{"formula": "trigonal C2Hf3MoSi2", "sg": "No. 156", "xc": "r2SCAN meta-GGA", "formation energy [eV per atom]": -0.71}